Calculated properties

Ti2NbAl3 (space group P-3m1), (10-10) surface, 3.9 Å film
functional: PBE
density of states N(E) averaged over approximately E_F ± 0.2 eV: 1.053 states/eV per atom

trigonal Ge3 Pb1 Si2 (11-20) (space group #156), 4.1 Å film
functional: PBEsol
remark: doubtful: it includes the strain energy of another functional's geometry
E_surf: 0.76 J/m²

CuAu-ordered InGaSb2 (space group #115)
functional: PBE
lattice constant a: 4.540 Å
c-axis length: 6.443 Å

rhombohedral Cd1 Hg1 Se1 Te1 (space group #160)
functional: PBEsol
atomic volume: 31.3 A^3/atom